We ran hybrid DFT (HSE06) on PrNaTe₂ (space group Fd3̄m, no. 227) (remark: 4f levels left out) and found that its calculated VBM–CBM gap is 1.62 eV.
We ran r2SCAN+rVV10 on Be₄PoTe₃ (space group Pmn2₁, no. 31) and found that its magnetic moment is 0.00 μ_B/atom.